Computed values

Task: estimate the PBEsol (partly with r2SCAN force constants) + T-matrix and Boltzmann transport result for the O vacancy in IGZO (R3m, No. 160) (uncharged defect, oxygen position with 1 Ga and 3 Zn in the first shell, ordered lattice, mean over crystal directions) (remark: the same calculation in r2SCAN missed its lab check; the real, disordered material conducts heat much less well; a lower structure may have been missed; this charge state may not be the stable one).
Answer: defect density threshold for 10% suppression of κph at T = 300 K 2.4e+19 cm^-3 and defect density threshold for 50% suppression of κph at T = 300 K 6.8e+20 cm^-3